Computed values

the SiH2I2 + SiHCl3 → SiH2ISiCl3 + HI silylation transition state in the gas phase (singlet path) was studied in ωB97X-D3(BJ), where its bond-forming H···I distance equals 2.12 Å and its MBO of the forming H–I bond equals 0.26.
the transition state of the gas-phase protolysis SiH2INH2 + NH3 → SiH2(NH2)2 + HI (singlet path, step 1 of 2) was studied in ωB97X-D3(BJ), where its H-I internuclear distance for the bond formed in going from reactants to products equals 2.78 Å and its Mayer bond index of the H-I bond that the reaction creates equals 0.03.